HISS run on interstitial O near the interface of SiO2 on 4H-SiC(11-20), 3.5 Å into the amorphous SiO2 from interface 1, bonded to 1 O + 1 Si at charge +1, bonded to 2 Si at charge -2 (remark: one site in one model; one charge is only metastable; not converged with the cell's size; the same calculation in HSE06 missed its lab check) finished: transition level above valence band of 4H-SiC (+1/0) = -0.72 eV